DFT results

MgHfH₄ (magnesium hafnium hydride) [R-3m]; PBEsol; resistivity at 300 K 15 μΩ cm
Sr-Ca-Pt compound SrCaPt [F-43m]; PBEsol; resistivity at 300 K 17 μΩ cm
SrPd₂P₂ (strontium palladium phosphide) [I4/mmm]; PBEsol; resistivity at 300 K 20 μΩ cm
TaH [P4/nmm]; PBEsol; resistivity at 300 K 11 μΩ cm